{"formula": "the reaction O2* → 2 O* on Rh(211) precovered with 5.6 Cl per nm²", "case": "1.07 nm² cell", "xc": "rev-vdW-DF2", "remark": "this method missed its lab check on clean surfaces' barriers; any barrier to entering the layer is left out; the saddle is mainly another motion than the bond's breaking", "energy of the activated complex relative to the reactant in the gas phase [eV]": -0.96}
{"formula": "H loss from adsorbed CH3OH to give CH3O* and H* on Ru(0001) after preadsorption of 1.3 C5H5 per nm²", "case": "lateral cell area: 1.59 nm²", "xc": "optB88-vdW//rev-vdW-DF2", "remark": "the same calculation in rev-vdW-DF2 missed its lab check on clean surfaces' barriers; any barrier to entering the layer is left out", "energy of the activated complex relative to the reactant in the gas phase [eV]": -0.06}
{"formula": "SiH2I2* → SiH2I* + I* on Si-terminated RhSi(011) (MnP type, b < a < c) with 8.8 Cl nm⁻² preadsorbed", "case": "lateral cell area: 1.58 nm²", "xc": "optB88-vdW//rev-vdW-DF2", "remark": "the same calculation in rev-vdW-DF2 missed its lab check on clean surfaces' barriers; a lower path may have been missed; any barrier to entering the layer is left out", "energy of the activated complex relative to the reactant in the gas phase [eV]": 0.30}
{"formula": "reaction Si2H6* → SiH3SiH2* + H* on Si-terminated tetragonal WSi2(112) precovered with 9.6 CO per nm²", "case": "lateral cell area: 1.24 nm²", "xc": "optB88-vdW//rev-vdW-DF2", "remark": "the same calculation in rev-vdW-DF2 missed its lab check on clean surfaces' barriers; the layer has a lower arrangement that the search missed; the surface itself rearranges; counts from the reactant's rearranged layer; the search may have missed a lower arrangement of the layer; may include a further rebuilding of the surface; the layer is metastable; the top lies below the separated reactants or products", "energy of the activated complex relative to the reactant in the gas phase [eV]": 0.46, "change in apparent activation energy relative to the clean surface, both measured from the gas phase [eV]": 0.54}